According to DFT (r2SCAN), RbPN2 (No. 227) has a Voigt–Reuss–Hill shear modulus of 129.2 GPa, a Young's modulus (Voigt–Reuss–Hill average) of 314.7 GPa, an elastic stiffness c11 of 291.7 GPa, an elastic stiffness c12 of 133.3 GPa and an elastic stiffness c44 of 179.3 GPa.
According to DFT (r2SCAN), half-Heusler TiPtGe (No. 216) ((110)-plane biaxial strain: +3%, cell clamped out of plane) has a strain-induced change in total energy of 34.38 meV atom⁻¹ and a mean in-plane stress σ∥ (positive = tensile) of 9.953 GPa.
According to DFT (PBEsol), HfTiZn2 (No. 123) has a volume per atom of 16 Å³ per atom.
According to RPA@r2SCAN, CV2 (No. 164) (remark: doubtful: it includes the strain energy of another functional's geometry) has a ΔHf of -0.5 eV per atom. When CV2 (phase not stated) is measured, the formation enthalpy is -147.4 kJ/mol.